Formula, Symmetry, System, Method, Volume [Å3/atom]
TaReMo2P4, #25, -, PET-MAD-S 1.6 (machine-learned potential), 14.6
Pd3Au3Sn2, #25, -, DFT (PBEsol), 16.9
InAl4N5, #166, -1.5% equibiaxial strain in (0001), DFT (PBEsol), 8.9
Sc3AlN4, R-3m, -0.75% biaxial strain in the (10-10) plane, DFT (PBEsol), 10.3